Q: What does HSE06 give for Pt on Al's site in wurtzite AlN (space group P63mc) (charge -2, spin 1/2, about C1 symmetry, nucleus: Al with 4 N at 1.80 to 1.91 Å, 3.0 Å from the atom with the most spin) (remark: the isotropic part lacks core polarization)?
A: The isotropic ²⁷Al hyperfine coupling a is 18.5 MHz and the axial ²⁷Al hyperfine coupling b (A∥ = a + 2b) is 1.63 MHz.